Calculated properties

Q: What does PBEsol+D3 give for AsCa₂SbZn (space group Cmc2₁, orthorhombic)?
A: The hole mass (harmonic mean over directions) is 0.190 m_e.

Q: What does PBEsol give for calcium niobium oxide (Ca₃Nb₂O₈) (space group R3̄m, rhombohedral) (remark: doubtful)?
A: The hole mass (harmonic mean over directions) is 1.849 m_e.

Q: What does PBEsol give for an atomically thin sheet of BiGeScTe₄?
A: The hole mass (harmonic mean over directions) is 0.373 m_e.

Task: estimate the mBJ result for AuBi3O6 (space group P2/m) (remark: doubtful).
Answer: hole mass (harmonic mean over directions) 1.700 m_e

Task: estimate the PBEsol result for ZnTiCl6 (space group R-3).
Answer: hole mass (harmonic mean over directions) 1.008 m_e

Task: estimate the r²SCAN result for HgMgSe2 (space group Cmc21) (on the lattice of CdMgSe2).
Answer: hole mass (harmonic mean over directions) 0.558 m_e

Q: What does LAK give for AsBr₂ClSr₃ (space group P4/mmm, tetragonal) (+1% biaxial strain in the (001) plane, other dimensions held)?
A: The hole mass (harmonic mean over directions) is 0.458 m_e, the energy relative to the unstrained cell is 1.643 meV/atom and the mean in-plane stress, positive in tension is 0.899 GPa.

Task: estimate the PBEsol result for cesium copper iridium chloride (Cs₂CuIrCl₆) (space group Fm3̄m, cubic) (remark: doubtful: the gap is so narrow that the bands may be inverted).
Answer: hole mass (harmonic mean over directions) 2.094 m_e